{"formula": "w-ZnS:Ca with Ca at 4.17% of cation sites", "case": "stress-free, one quasi-random Zn46Ca2S48 cell", "xc": "HSE", "remark": "not checked against measurements", "lattice constant a [Å]": 3.862, "lattice constant c [Å]": 6.307}
{"formula": "polar orthorhombic (Pca21) Hf0.75Zr0.25O2 with Mg on 6.25% of the cation sites and compensating vacancies on 3.12% of the O sites", "case": "stress-free, one quasi-random Hf23Zr7Mg2O62 cell", "xc": "GGA-PBEsol", "remark": "not checked against measurements", "lattice constant a [Å]": 5.209, "lattice constant b [Å]": 5.030, "lattice constant c [Å]": 5.064}
{"formula": "Na-In codoped zincblende ZnO with 25% and 25% of the cations replaced, respectively", "case": "stress-free, one quasi-random Zn24Na12In12O48 cell", "xc": "r²SCAN", "remark": "not checked against measurements", "lattice constant a [Å]": 4.770}
{"formula": "rock salt-type AlN:Li,Si (2.08% Li, 4.17% Si, relative to all cations)", "case": "stress-free, one quasi-random Al45Si2LiN48 cell", "xc": "LDA", "remark": "not checked against measurements", "lattice constant a [Å]": 4.007}
{"formula": "w-ZnS:Ca with Ca at 8.33% of cation sites", "case": "stress-free, one quasi-random Zn44Ca4S48 cell", "xc": "r²SCAN+rVV10", "remark": "not checked against measurements", "lattice constant a [Å]": 3.856, "lattice constant c [Å]": 6.249}
{"formula": "polar orthorhombic (Pca21) HfO2 with Nd on 6.25% of the cation sites and compensating vacancies on 1.56% of the O sites", "case": "(001) film at 0% biaxial strain, one quasi-random Hf30Nd2O63 cell", "xc": "r²SCAN+rVV10", "remark": "not checked against measurements", "lattice constant a [Å]": 5.258, "lattice constant b [Å]": 5.041, "lattice constant c [Å]": 5.083}
{"formula": "polar orthorhombic (Pca21) HfO2 with Gd on 12.5% of the cation sites and compensating vacancies on 3.12% of the O sites", "case": "(111) film at 0% biaxial strain, one quasi-random Hf28Gd4O62 cell", "xc": "GGA-PBEsol", "remark": "not checked against measurements", "lattice constant a [Å]": 5.244, "lattice constant b [Å]": 5.072, "lattice constant c [Å]": 5.121}
{"formula": "layered hexagonal (held flat) AlN with Li on 8.33% of the cation sites and Hf on 16.7% of the cation sites", "case": "stress-free, one quasi-random Al36Hf8Li4N48 cell", "xc": "r²SCAN", "remark": "not checked against measurements", "lattice constant a [Å]": 3.396, "lattice constant c [Å]": 4.231}
{"formula": "polar orthorhombic Pca21 phase of HfO2 codoped with nitrogen on 3.12% and hydrogen on 3.12% of the anion sites", "case": "stress-free, Hf32O60N2H2 cell", "xc": "HSE", "remark": "not checked against measurements", "lattice constant a [Å]": 5.239, "lattice constant b [Å]": 5.037, "lattice constant c [Å]": 5.073}
{"formula": "zinc blende AlN with Li on 12.5% of the cation sites and P on 12.5% of the cation sites", "case": "stress-free, one quasi-random Al36Li6P6N48 cell", "xc": "GGA-PBEsol", "remark": "not checked against measurements", "lattice constant a [Å]": 4.349}
{"formula": "rock salt-type GaN:Ca,Nb (33.3% Ca, 16.7% Nb, relative to all cations)", "case": "stress-free, one quasi-random Ga24Ca16Nb8N48 cell", "xc": "r²SCAN+rVV10", "remark": "not checked against measurements", "lattice constant a [Å]": 4.568}
{"formula": "perovskite BaZrO3 with 1 Zr for Ba and 1 Ba vacancy in 8 formula units", "case": "lowest arrangement found, stress-free, space group Pmm2, pseudocubic axes a ≤ b ≤ c", "xc": "r²SCAN+rVV10", "remark": "not checked against measurements", "lattice constant a [Å]": 4.109, "lattice constant b [Å]": 4.147, "lattice constant c [Å]": 4.175, "volume per formula unit [Å³]": 71.16, "mean bond angle at the anions that join octahedra [degrees]": 161.9}